DFT results

TiMo₇ (P4/mmm, tetragonal) by SevenNet-l3i5 (machine-learned potential) → average volume per atom 15.9 Å^3/atom